DFT results

Formula & Space group & Case & Theory & Lowest ω_opt(Γ) (< 0 if imaginary) [cm^-1] \\
\hline
Ti3TaSb2P2 & #156 & on the lattice of ZrTi3Sb2P2 & PBEsol & 88.15 \\